Simulation summary

crystal; symmetry; case; theory; remark; result
Zr2TiNbN4; P-6m2; neutral Zr-on-Nb antisite, 72-atom cell, from the pure elements; hybrid DFT (HSE06); doubtful: it includes the strain energy of another functional's geometry; energy of formation -1.24 eV
Ga2CuTa; P4/mmm; niobium dopant on a tantalum site, site fraction 1/8; DFT (r2SCAN); -; substitutional energy -0.49 eV
Rh4Zn3Sb; I4/mmm; (100) surface, 10.8 Å film; DFT (r2SCAN); -; D(E) averaged from about 0.2 eV below to about 0.2 eV above EF 0.439 states/eV per atom
In3Ag5; Cmmm; gold dopant on a silver site (site 1 of 3), site fraction 1/20; DFT-PBEsol; -; substitutional energy -0.18 eV